DFT results

Crystal, Method, Result
magnesium niobate (010) [Pbcn] on top of zirconium germanate (001) [I4_1/a], r2SCAN+rVV10, ideal work of separation 2.18 J/m2; shortest nearest-neighbour distance across the interface 2.21 Å; interfacial dipole energy -0.124 eV
Sr3BiN(110) [Pm-3m]/barium zinc fluoride (010) [Cmc2_1], r2SCAN+rVV10 with HSE06 band edges, valence-band offset (Sr3BiN minus BaZnF4) 6.51 eV; conduction-band offset (Sr3BiN minus BaZnF4) 0.0728 eV